Na5Ca3Pd (space group P-62m); r2SCAN meta-GGA; density: 1.79 g/cm^3; E_compound − E_competing phases: 54 meV atom⁻¹; atomisation energy per atom: 1.88 eV/atom; density of states at the Fermi level: 0.52 per eV per atom